Simulation summary

We ran B2GP-PLYP-D3(BJ)//ωB97X-D3(BJ) on gaseous CoCp2 (name: bis(cyclopentadienyl)cobalt) (remark: not checked against measurements) and found that its first VDE of the corresponding monoanion is 1.33 eV.
We ran B2GP-PLYP-D3(BJ)//ωB97X-D3(BJ) on gaseous (CF3)2CHOH (name: hexafluoroisopropanol) (remark: not checked against measurements; an electronic state is unsure) and found that its vertical detachment energy of the rearranged anion is 5.10 eV.